Calculated properties

According to r²SCAN+U linear response, tetravanadium heptoxide (V$_4$O$_7$) (space group P$\bar{1}$, #2) (transition: Curie) has a magnon bandwidth by linear response of 243 meV.